First-principles data

ScTlMo2O8 (P-3m1) by GLLB-SC (remark: doubtful) → mean electron effective mass 1.95 electron masses
Sc4Ga3N7 (Cm) by DFT-PBEsol (remark: doubtful) → mean electron effective mass 0.49 electron masses
YSc2In2N5 (Imm2), +2% biaxial strain in the (001) plane by DFT-PBEsol → mean electron effective mass 0.28 electron masses
LiCaP (P-62m) by AM05 → mean electron effective mass 0.35 electron masses
ordered Zr0.5Ti0.5O2 (Cm) by GLLB-SC (remark: doubtful) → mean electron effective mass 6.21 electron masses
ZrSnGeSi3N8 (R3m), +2.4% strain applied along the [0001] axis by GLLB-SC → mean electron effective mass 0.20 electron masses
Ag2TaNbO6 (R3) by DFT-PBEsol → mean electron effective mass 0.83 electron masses
HfSiC2 (P3m1) by DFT-PBE → mean electron effective mass 0.73 electron masses
ilmenite-type LiAsO3 (R-3) by DFT-PBEsol → mean electron effective mass 0.52 electron masses
GeSi2 (C2/c) by DFT-PBE (remark: doubtful) → mean electron effective mass 0.30 electron masses
GeHf3O8 (P312) by DFT-PBEsol → mean electron effective mass 0.71 electron masses
BeCd3S2Se2 (P3m1), +1% biaxial strain in the (11-20) plane, other dimensions held by PW91 → mean electron effective mass 0.13 electron masses
Bi2Te2S, sheet, +1.2% uniaxial strain along a shortest lattice vector by DFT-PBE → mean electron effective mass 0.10 electron masses
CsRbPtI6 (F-43m), -2.4% equibiaxial strain in (111), other strain components zero by DFT-r2SCAN → mean electron effective mass 0.34 electron masses
ordered Si2.5Ge0.5N4 (Pm), (100)-plane biaxial strain: -2.4% by GFN1-xTB (tight binding) (remark: doubtful) → mean electron effective mass 0.90 electron masses
CdZn4S3Se2 (R3m) by DFT-PBEsol → mean electron effective mass 0.12 electron masses
GaAlN2 (P3m1) by DFT-PBE → mean electron effective mass 0.23 electron masses
InGa3Al2N6 (Cm), +2% equibiaxial strain in (001), other strain components zero by DFT-PBEsol → mean electron effective mass 0.18 electron masses
BaIn2Te4, two-dimensional crystal by DFT-PBEsol → mean electron effective mass 0.31 electron masses
KScTi2O6 (Amm2) by LAK → mean electron effective mass 1.90 electron masses
Y2InGaO6 (R3), pressure: 8 GPa by LAK → mean electron effective mass 0.38 electron masses
Sn2GeSiO8 (I-4) by DFT-PBE → mean electron effective mass 0.20 electron masses
InAl3P2As2 (Pm), (001)-plane biaxial strain: +0.8% by DFT (LDA) (remark: doubtful) → mean electron effective mass 0.33 electron masses
SiO2 (P1), +1% biaxial strain in the (001) plane by DFT (LDA) → mean electron effective mass 1.96 electron masses [experiment: SiO2 (amorphous): electron mass = 0.5 m_e (film, tunnelling effective mass, thermally grown thin oxide, Fowler-Nordheim tunnelling)]
gallium(II) telluride, two-dimensional crystal by DFT-PBE → mean electron effective mass 0.29 electron masses
GePb2O6 (C2) by AM05 → mean electron effective mass 0.19 electron masses
BiSbS3 (Cm) by PBE+D3(BJ) → mean electron effective mass 0.20 electron masses
ordered Hf0.75Zr0.25S2 (P-3m1), at the lattice parameters of Hf3TiS8 by rVV10 → mean electron effective mass 0.62 electron masses
titanium orthosilicate (F-43m) by rSCAN → mean electron effective mass 3.97 electron masses
Al3As2Sb (I-4m2) by DFT-PBE → mean electron effective mass 0.11 electron masses
PbMgSSe (Pmm2) by MS2 → mean electron effective mass 0.13 electron masses
Au2In2SSe3 (C2) by DFT (LDA) → mean electron effective mass 0.28 electron masses